DFT results

An O atom (bonded to 4 Al at 1.89 to 2.02 Å; 2.8 Å into the amorphous Al2O3 from the interface at the Si face (0001) of 4H-SiC) in a stack of Al$_2$O$_3$/4H-SiC(0001) was studied in PBEsol ΔSCF on HSE06 geometries (remark: atoms' shifts narrowly missed their lab check; one small model of the interface), where its O 1s binding energy shift relative to the average inside the amorphous Al$_2$O$_3$ equals -0.15 eV, its initial-state contribution to the O 1s core-level shift relative to the mean line inside the amorphous Al$_2$O$_3$ equals 0.19 eV and its final-state contribution to the O 1s core-level shift relative to the mean line inside the amorphous Al$_2$O$_3$ equals -0.34 eV.

Within HSE06 ΔSCF on r2SCAN geometries, an O atom (neighbours Ga at 1.80 Å (which has 4 O), Ga at 1.84 Å (4 O), Zn at 2.07 Å (4 O)) in amorphous mixed oxide of indium, gallium and zinc in the atomic proportions 1:1:2 (defect-free quenched configuration #2) (remark: not checked against measurements; a learned potential made the glass) is found to have a ΔE$_B$(O 1s) with respect to the pristine-film O average of 0.48 eV.

Within LAK ΔSCF on r2SCAN geometries, an O atom (neighbours In at 2.10 Å (which has 5 O), In at 2.11 Å (5 O), In at 2.14 Å (4 O); 2.19 Å from the defect) at an O vacancy holding one H (charge -1; as H on metal; the missing O was bonded to 3 In; nearest metals In at 2.0 Å, In at 2.2 Å, In at 2.3 Å, Ga at 3.2 Å and Zn at 3.6 Å) in InGaZnO$_4$ (amorphous, low density, 4.75 g/cm³) (remark: not checked against measurements; a learned potential made the glass; it may ionize in a larger cell; metals trap two of the electrons, and in HSE06 such forms are almost never as stable as charge +1; without the cell's charged background, about 0.2 eV higher per unit of positive charge) is found to have a ΔE$_B$(O 1s) with respect to the pristine-film O average of -1.28 eV.

Within LAK ΔSCF on r2SCAN geometries, an O atom (neighbours Ga at 1.91 Å (which has 5 O), Zn at 1.98 Å (4 O), Zn at 2.06 Å (5 O), In at 2.08 Å (6 O); 3.38 Å from the defect) at an O vacancy (charge 0; the missing O was bonded to 2 In and 1 Zn; nearest metals In at 1.7 Å, Zn at 1.8 Å, In at 1.9 Å, In at 3.3 Å and Zn at 3.3 Å) in amorphous mixed oxide of indium, gallium and zinc in the atomic proportions 3:1:1 (remark: not checked against measurements; a learned potential made the glass; it may ionize in a larger cell; includes a lasting rearrangement of the glass) is found to have a ΔE$_B$(O 1s) with respect to the pristine-film O average of 0.45 eV.

An O atom (bonded to 3 Zr at 2.08 to 2.31 Å; 5.2 Å from the defect's centre; 4.5 Å into the amorphous ZrO2 from the interface) at an O vacancy (charge +1; spin moment 1 μB; 1.7 Å into the amorphous ZrO2 from the interface) in a stack of amorphous ZrO2 on amorphous Al2O3 was studied in r2SCAN ΔSCF on HSE06 geometries (remark: atoms' shifts narrowly missed their lab check; one small model of the interface; the mean of any spin-split line; includes a wider rearrangement of the stack; the carrier is trapped on other atoms nearby), where its O 1s BE shift vs. the same atom without the defect equals 0.57 eV.

Within HSE06 ΔSCF on r2SCAN geometries, the O atom (of those within 4 Å) whose 1s level changes most at an O vacancy (charge +2) in amorphous mixed oxide of indium, gallium and zinc in the atomic proportions 2:1:3 (remark: not checked against measurements; a learned potential made the glass; without the cell's charged background, about 0.2 eV higher per unit of positive charge; some sites include a lasting rearrangement of the glass) is found to have a mean O 1s core-level binding-energy shift over 8 sites (relative to the O mean in the defect-free film) of 0.34 eV, an O 1s BE shift vs. the defect-free film's O mean (lowest of 8 sites) of -0.29 eV and an O 1s binding energy minus its mean over O atoms in the defect-free film, highest of 8 sites of 1.23 eV.

An O atom (bonded to 2 Si at 1.63 to 1.65 Å with an angle of 153°; 3.2 Å from the defect's centre; 0.9 Å into the amorphous SiO2 from the interface) at an N dangling bond (backed by two Si) with Se in place of the N (charge 0; 2.1 Å into the amorphous SiO2 from the interface) in a stack of nitrogen-containing SiO$_2$ on the (001) surface of silicon was studied in r2SCAN ΔSCF on HSE06 geometries (remark: atoms' shifts narrowly missed their lab check; one small model of the interface), where its O 1s core-electron binding energy shift (ΔCEBE), zeroed at the interior average of the amorphous SiO$_2$ film without the defect equals -0.69 eV.

An O atom (bonded to 1 Si at 1.65 Å and 2 Hf at 2.11 to 2.44 Å; 1.5 Å from the defect's centre; 0.3 Å into the monoclinic HfO2 from the interface) at an O vacancy (charge +2; 1.8 Å into the monoclinic HfO2 from the interface) in a stack of monoclinic HfO2(001) on amorphous SiO2 was studied in HSE06 ΔSCF (remark: atoms' shifts narrowly missed their lab check; one small model of the interface; atoms move off their sites), where its O 1s CLS vs. the average BE in the defect-free m-HfO$_2$ interior equals 1.71 eV.

An O atom (bonded to C, and to 2 Hf of the surface) of intact adsorbed acetone on amorphous HfO$_2$ with a surface OH density of 6.7 nm⁻² (adsorbate coverage of 0.84 per nm²) was studied in r2SCAN ΔSCF on r2SCAN+rVV10 geometries (remark: not checked against measurements; one small patch, and a learned potential made the glass; a bond of the surface opens), where its core-level O 1s binding-energy shift (relative to O bonded to C in gaseous acetone) equals -1.98 eV, its initial-state part of the O 1s shift (relative to O bonded to C in gaseous acetone) equals 0.02 eV and its final-state (screening) part of the O 1s shift (relative to O bonded to C in gaseous acetone) equals -2.00 eV.

An added O atom (bonded to 1 H at 0.97 Å, 1 Ga at 1.93 Å and 1 In at 2.45 Å; 2.9 Å into the In0.5Ga0.5As from the interface) at O on As's site with added H (charge +2; 3.0 Å into the In0.5Ga0.5As from the interface) in a stack of overlayer of Al$_2$O$_3$ on (001)-oriented In$_{0.5}$Ga$_{0.5}$As terminated by arsenic atoms was studied in HSE06 ΔSCF (remark: atoms' shifts narrowly missed their lab check; one small model of the interface; the alloy is an ordered stand-in; includes this model's interface dipole), where its O 1s core-electron binding energy shift (ΔCEBE), zeroed at the interior average of the amorphous Al$_2$O$_3$ film without the defect equals -0.41 eV.

Within HSE06 ΔSCF on r2SCAN geometries, Ag on Al's site in alpha-Al2O3 (R-3c) (charge -2, atom: O with 3 Al at 1.77 to 1.86 Å and 1 Ag at 2.08 Å, 2.1 Å from the defect) (remark: such values missed their lab check) is found to have an O 1s core-level binding energy shift from the defect-free crystal of -1.56 eV.

Interstitial H next to interstitial H in alpha-quartz SiO2 (P3221) (charge 0, atom: O with 2 Si at 1.60 to 1.62 Å, 2.2 Å from the defect) was studied in HSE06 ΔSCF on r2SCAN geometries (remark: such values missed their lab check), where its O 1s core-level binding energy shift from the defect-free crystal equals -0.09 eV.

Within HSE06 ΔSCF on r2SCAN geometries, an O atom (of a hydroxyl; neighbours In at 2.20 Å (which has 4 O), In at 2.50 Å (6 O), In at 2.52 Å (6 O); H at 0.993 Å; 0.99 Å from the defect) at interstitial H (charge -1; as a hydroxyl; nearest metals In at 2.3 Å, In at 2.6 Å, In at 2.7 Å, In at 2.8 Å and In at 3.0 Å) in In$_2$O$_3$ with an amorphous structure (remark: a learned potential made the glass; it may ionize in a larger cell; metals trap two of the electrons, and in HSE06 such forms are almost never as stable as charge +1; includes a lasting rearrangement of the glass; without the cell's charged background, about 0.2 eV higher per unit of positive charge) is found to have a ΔE$_B$(O 1s) with respect to the pristine-film O average of 0.89 eV.

An O atom (bonded to 3 Ga at 1.78 to 1.94 Å; 2.9 Å from the defect's centre; 1.3 Å into the β-Ga2O3 from the interface) at an O vacancy with added F (charge +1; 1.1 Å into the β-Ga2O3 from the interface) in a stack of β-phase Ga$_2$O$_3$($\bar{2}$01) with an amorphous Al$_2$O$_3$ overlayer was studied in r2SCAN ΔSCF on HSE06 geometries (remark: atoms' shifts narrowly missed their lab check; one small model of the interface; the glass has partly ordered), where its O 1s BE shift vs. the same atom without the defect equals 0.57 eV.

Within r2SCAN ΔSCF, an O atom (bonded to 1 Al at 1.83 Å and 2 W at 2.02 to 2.08 Å; 1.5 Å into the amorphous Al2O3 from the electrode's outer plane) in a stack of amorphous Al$_2$O$_3$ layer contacted on both sides by W(110) (remark: atoms' shifts narrowly missed their lab check; one small model of the interface; the stack has a lower, rebuilt form; the shift's zero is unsure by a few tenths of an eV) is found to have an O 1s BE shift (reference: mean peak position in amorphous Al$_2$O$_3$, 3–5.5 Å from the metal) of -1.38 eV.

An O atom (bonded to 2 Si at 1.65 to 1.67 Å with an angle of 145°; 3.5 Å from the defect's centre; 1.2 Å into the amorphous SiO2 from the Si/SiO2 interface at the channel's lower face) at a Si dangling bond (backed by three Si) (charge +1; 0.8 Å into the Si from the Si/SiO2 interface at the channel's lower face) in a stack of HfO$_2$ on (001) Si with a nitrided SiO$_2$ IL was studied in r2SCAN ΔSCF on HSE06 geometries (remark: atoms' shifts narrowly missed their lab check; one small model of the interface), where its O 1s BE shift vs. the same atom without the defect equals -0.10 eV.